crystal, symmetry, system, functional, IP [eV]
BiSbSeTe2 (010) surface, Cm, 8.5 Å film, DFT (PBE), 4.7